{"formula": "CdIn2SnN4 (cadmium indium tin nitride)", "sg": "I-42m", "case": "on the lattice of CdIn2GeN4", "xc": "r²SCAN", "frequency of the lowest Γ-point optical mode (negative values denote imaginary frequencies) [cm⁻¹]": 107.1}